At the PBEsol level, a (11-20)-oriented surface of trigonal InAuCuBi intermetallic [P3m1, trigonal] (4.3 Å thin film) (remark: doubtful) shows an electronic density of states near the Fermi level (within about 0.2 eV) of 0.570 states/eV per atom. At the r2SCAN level, the (100) surface of TlSe-type InGaTe2 [I4/mcm] (8.3 Å film) shows a surface energy per unit area of 0.2 J m⁻². At the HSE06 level, a neutral Si vacancy (site 1 of 2) in LuSi2NbO8 [I-4] (60-atom cell, from the pure elements) shows a formation energy E<sub>f</sub> of 13.1 eV. According to HSE06, orthorhombic ordered In<sub>0.125</sub>Ga<sub>0.25</sub>Al<sub>0.625</sub>N [C222, orthorhombic] has a theoretical largest spacing between adjacent energy levels near the Fermi level of 3.759 eV and a theoretical energy gap between occupied and unoccupied states of 3.759 eV. At the PBEsol level, Y<sub>La</sub> in tetragonal Ca<sub>3</sub>LaPd<sub>4</sub> intermetallic [P4/mmm, tetragonal] (1-in-4 replacement) shows an electronic density of states near the Fermi level (within about 0.4 eV) of 0.381 states/eV per atom. At the LDA level, a (001)-oriented surface of orthorhombic Ag<sub>4</sub>Cu intermetallic [Cmcm, orthorhombic] (8.0 Å thin film) shows an E<sub>vac</sub> − E<sub>F</sub> of 4.4 eV. According to SevenNet-l3i5 (machine-learned potential), neutral V<sub>Ag</sub> in trigonal AgZnIn intermetallic [P3m1, trigonal] (27-atom supercell, elemental reference states) has a formation energy E<sub>f</sub> of 0.4 eV. According to HSE06, a (11-20)-oriented surface of rhombohedral Pb<sub>3</sub>Sn<sub>2</sub>Se<sub>4</sub>Te [R3m, rhombohedral] (6.5 Å thin film) has a surface energy per unit area of 0.4 J m⁻².